Ti3WAl8 (space group Amm2) | PBE (remark: doubtful: it includes the strain energy of another functional's geometry) | ΔE_f: -0.3 eV/atom
Sr2BiNbO6 (space group I4/m) | SevenNet-l3i5 (machine-learned potential) | ΔE_f: -2.4 eV/atom
Si2TiO6 (space group I4/mmm) | MACE-MPA-0 (machine-learned potential) | ΔE_f: -2.2 eV/atom
A15 V3Ge (space group Pm-3n) | r²SCAN+rVV10 (remark: doubtful: it includes the strain energy of another functional's geometry) | ΔE_f: -0.4 eV/atom [experiment: formation enthalpy = -141.2 kJ/mol, or -0.3659 eV/atom (cubic, 298 K)]
CdHg5Te6 (space group Pm) | revTPSS (remark: doubtful: it includes the strain energy of another functional's geometry) | ΔE_f: -0.1 eV/atom
Ge2CSe6 (space group C222) | PBEsol+D3 | ΔE_f: 0.4 eV/atom
CaMgCrO4 (space group Fmm2) | PBEsol (remark: not the ground state) | ΔE_f: -2.4 eV/atom
LiZnFeF6 (space group P-31c) | PBE+U | ΔE_f: -2.8 eV/atom
magnesium metasilicate (space group C2/m) | r²SCAN (remark: doubtful: it includes the strain energy of another functional's geometry) | ΔE_f: -3.1 eV/atom [experiment: MgSiO3 (enstatite, Pbca): formation enthalpy = -1549 kJ/mol (298 K)]
FePtCo6 (space group P4/mmm) | SevenNet-l3i5 (machine-learned potential) | ΔE_f: -0.1 eV/atom
Ga4N3P (space group Imm2) | PBE+D3(BJ) | ΔE_f: -0.1 eV/atom
In5P3As2 (space group R3m) | PBEsol | ΔE_f: -0.2 eV/atom
BeGeAs2 (space group R3m) | revTPSS | ΔE_f: -0.1 eV/atom
SnSi4C3Ge2 (space group P3m1) | rev-vdW-DF2 | ΔE_f: 0.1 eV/atom
rock-salt tin selenide | MACE-MPA-0 (machine-learned potential) | ΔE_f: -0.4 eV/atom [experiment: SnSe (Pnma): formation enthalpy = -88.6 kJ/mol]
In2S (space group Pn-3m) | PBE | ΔE_f: 0.3 eV/atom